{"formula": "gas-phase ion-pair formation e⁻ + GaMe2(vinyl) → GaMe(vinyl)⁺ + CH3⁻ + e⁻", "xc": "r2SCAN-D4//ωB97X-D3(BJ)", "remark": "not checked against measurements", "thermochemical threshold Eth(0 K) [eV]": 9.19}
{"formula": "dissociation of an isolated SiClI3 molecule into SiI3 and Cl⁻ upon capture of a free electron", "xc": "r2SCAN-D4//ωB97X-D3(BJ)", "remark": "not checked against measurements", "thermochemical threshold Eth(0 K) [eV]": 0.57}
{"formula": "gas-phase ion-pair formation e⁻ + BeMe → Be⁺ + CH3⁻ + e⁻", "xc": "ωB97M-V//ωB97X-D3(BJ)", "remark": "not checked against measurements", "thermochemical threshold Eth(0 K) [eV]": 11.08}
{"formula": "gas-phase ion-pair process e⁻ + ReO2(OH) → ReO2⁺ + OH⁻ + e⁻", "xc": "B2GP-PLYP-D3(BJ)//ωB97X-D3(BJ)", "remark": "not checked against measurements; a ground state's spin is unsure", "thermochemical threshold Eth(0 K) [eV]": 12.57}
{"formula": "gas-phase dissociative electron attachment e⁻ + AlHMe2 → AlMe2⁻ + H", "xc": "ωB97M-V//ωB97X-D3(BJ)", "remark": "not checked against measurements", "thermochemical threshold Eth(0 K) [eV]": 2.76}
{"formula": "NH⁺ formation from gas-phase NHCl (e⁻ + NHCl → NH⁺ + Cl + 2e⁻)", "xc": "B2GP-PLYP-D3(BJ)//ωB97X-D3(BJ)", "remark": "not checked against measurements; a ground state's spin is unsure", "thermochemical threshold Eth(0 K) [eV]": 16.04}
{"formula": "gas-phase ion-pair dissociation e⁻ + TiCl2I → TiClI⁺ + Cl⁻ + e⁻", "xc": "CCSD(T)//ωB97X-D3(BJ)", "remark": "not checked against measurements", "thermochemical threshold Eth(0 K) [eV]": 8.91}
{"formula": "gas-phase dissociative ionization e⁻ + SnCl4(SMe2) → SnCl3(SMe2) + Cl⁺ + 2 e⁻", "xc": "r2SCAN-D4//ωB97X-D3(BJ)", "remark": "not checked against measurements", "thermochemical threshold Eth(0 K) [eV]": 16.35}
{"formula": "gas-phase dissociative electron attachment e⁻ + AlMe3(OMe2) → AlMe2(OMe2)⁻ (as loosely held pieces) + CH3", "xc": "CCSD(T)//ωB97X-D3(BJ)", "remark": "not checked against measurements", "thermochemical threshold Eth(0 K) [eV]": 3.27}
{"formula": "the gas-phase dissociative electron attachment e⁻ + BH(OH) → B(OH) + H⁻", "xc": "r2SCAN-D4//ωB97X-D3(BJ)", "remark": "not checked against measurements", "thermochemical threshold Eth(0 K) [eV]": 1.95}
{"formula": "gas-phase dissociative electron attachment e⁻ + MoCpCl(CO) → MoCl(CO) + Cp⁻", "xc": "B2GP-PLYP-D3(BJ)//ωB97X-D3(BJ)", "remark": "not checked against measurements", "thermochemical threshold Eth(0 K) [eV]": 2.27}
{"formula": "the gas-phase dissociative electron attachment e⁻ + GeOCl2 → GeOCl⁻ + Cl", "xc": "r2SCAN-D4//ωB97X-D3(BJ)", "remark": "not checked against measurements", "thermochemical threshold Eth(0 K) [eV]": -0.05}